DFT results

According to HSE06 ΔSCF, a Si atom (bonded to 1 F at 1.59 Å, 2 O at 1.62 to 1.63 Å and 1 Si at 2.28 Å; bonded to the added F; 0.4 Å into the amorphous SiO2 from the interface) at a regular Si-Si bond with added 2 F (charge 0; 0.6 Å into the Si from the interface) in a stack of SiO2 on Si(001) (model 3) (remark: atoms' shifts narrowly missed their lab check; one small model of the interface; atoms move off their sites; the frozen core made Si's shifts 12% too large in test molecules; includes this model's interface dipole) has a Si 2p core-level shift relative to the mean binding energy inside defect-free Si of 2.90 eV.